DFT results

VZnScO4 (space group Imma, No. 74), neutral Sc vacancy defect (Va_Sc), 28-atom cell, μi = μi(pure element)
functional: r2SCAN
energy of formation: 6.55 eV

Sr2MgPd4Sb3 (space group P-4m2), neutral Pd vacancy (site 1 of 3), 30-atom cell, from the pure elements
functional: HSE06
remark: doubtful: it includes the strain energy of another functional's geometry
energy of formation: 1.59 eV

CuMgKS2 (space group P2/c, No. 13), neutral Cu antisite on the Mg site (CuMg), 40-atom cell, μi = μi(pure element)
functional: LDA
remark: doubtful: it includes the strain energy of another functional's geometry
energy of formation: 3.06 eV

AgYSrSe3 (space group C2/m, No. 12), neutral interstitial Ar atom (Ar_i), 36-atom cell, μi = μi(pure element)
functional: TM
remark: doubtful: it includes the strain energy of another functional's geometry
energy of formation: 1.56 eV

Cd3PbSe2Te2 (space group Pm, No. 6), neutral Te antisite on the Cd site (TeCd) (site 3 of 3), 32-atom cell, μi = μi(pure element)
functional: r2SCAN
energy of formation: 2.19 eV

In2SnTe (space group I-42d), neutral In-on-Sn antisite, 32-atom cell, from the pure elements
functional: r2SCAN
energy of formation: 0.63 eV

ZnCu11Y (space group P-1, No. 2), neutral interstitial B atom (B_i), 26-atom cell, μi = μi(pure element)
functional: PET-OMat-S (machine-learned potential)
energy of formation: 1.09 eV

VW2Ta5C8 (space group Cm, No. 8), neutral C vacancy defect (Va_C) (next to 6 Ta), 48-atom cell, μi = μi(pure element)
functional: HSE06
remark: doubtful: it includes the strain energy of another functional's geometry
energy of formation: 0.47 eV